{"compound": "ZrFe2Si2", "space_group": "I4/mmm", "system": "(105) surface", "method": "DFT-r2SCAN", "surface energy [J/m2]": 2.06}
{"compound": "Al₂MgS₂Se₂", "space_group": "R3̄m, #166", "method": "HSE06+D3", "calculated band gap [eV]": 3.27}
{"compound": "CuSbSe(201) surface", "space_group": "Pnma, #62", "method": "DFT-r2SCAN", "surface energy [J/m2]": 0.36}
{"compound": "Au₃In₄K", "space_group": "P4/mmm, #123", "system": "neutral vacant potassium site (VK), K-rich limit", "method": "DFT-r2SCAN", "defect formation energy [eV]": 2.03}
{"compound": "ErTl7", "space_group": "P4/mmm", "system": "(112) surface", "method": "r2SCAN+rVV10", "surface energy [J/m2]": 0.57}
{"compound": "In₅Pu", "space_group": "Cmmm, #65", "method": "DFT-r2SCAN", "bulk modulus [GPa]": 51}
{"compound": "CoPS", "space_group": "P213", "system": "(100) surface, atoms: as cut", "method": "r2SCAN+rVV10", "semilocal ionisation energy [eV]": 6.08, "semilocal electron affinity [eV]": 4.65}
{"compound": "As₂₇AuGa₂₆", "space_group": "F4̄3m, #216", "method": "DFT-r2SCAN", "volume [Å³/atom]": 22.8}